Computed values

GeAs3 (Im-3m) was studied in GGA-PBEsol (remark: doubtful: the cell and its end members may not have kept one structure), where its enthalpy of mixing ΔH_mix with respect to pure Pm-3m germanium and Pm-3m arsenic equals -40.63 meV atom⁻¹.